Formula & Case & Functional & Remark & Result \\
\hline
amorphous SiO2 surface bearing 4.1 Si-CH3 groups per square nanometer & etch step (*O)2Si(CH3)2 + HCl(g) → (*O)SiCl(CH3)2 + *OH (HCl breaking the Si-O back bond), 1.45 nm² slab cell, reaction at the Si with starting bonds of 1.64 and 1.65 Å to O and 1.84 and 1.85 Å to C, of which the 1.65 Å one is cleaved & r2SCAN+rVV10 & may include the release of crowding strain; one patch of a glass that a learned potential made; one site of one small amorphous model & r(Si–Cl) (newly formed bond, product) 2.12 angstrom; r(O–H) (newly formed bond, product) 0.96 angstrom \\
Si(100)(2×1)-H, one H atop each dimer atom & etch step (*Ge)(*Si)(*SiH)SiH + HCl(g) → (*Ge)(*Si)SiHCl + *SiH2 (HCl breaking the Si-Si dimer bond; Ge in place of one of the site's Si neighbours), 1.18 nm² slab cell & r2SCAN+rVV10 & - & length of the Si–Cl bond formed in the reaction, in the product geometry 2.07 angstrom; length of the Si–H bond formed in the reaction, in the product geometry 1.48 angstrom \\